DD-RSH-CAM run on Cd2MgWO6 in P21/c finished: computed bandgap energy = 4.72 eV
HSE run on triclinic BaAg2SnSe3Te in P1, -3% biaxial strain in the (001) plane finished: computed bandgap energy = 0.98 eV
HSE run on monoclinic Cs2BaCd2Se4 in C2/m finished: computed bandgap energy = 2.45 eV
LDA run on monoclinic Cs2Al2Se3S in Pm finished: computed bandgap energy = 2.78 eV
rev-vdW-DF2 run on orthorhombic CuO in Cmce, started as Cmce finished: computed bandgap energy = 0.00 eV
GW (G0W0 from PBE) run on tetragonal Ga2In2P3As in I-4m2 finished: computed bandgap energy = 1.09 eV
HSE12 run on C4H20Cl6Ir2O6 in P-1 finished: computed bandgap energy = 4.24 eV
GGA-PBEsol run on orthorhombic NiAuZn10 in Imm2 finished: computed bandgap energy = 0.00 eV
MGGAC run on trigonal NbTa3Co7Cu in P3m1, +4.5% shear strain between [1-100] and [0001] finished: computed bandgap energy = 0.00 eV
HSE06+D3 run on C11H24Cl6Ga2Te2 in P-1 finished: computed bandgap energy = 5.08 eV
HSE run on trigonal Hg2MgSeTe2 in P3m1 finished: computed bandgap energy = 0.59 eV
HSE run on rhombohedral TaNbCo3Cu in R3m finished: computed bandgap energy = 0.00 eV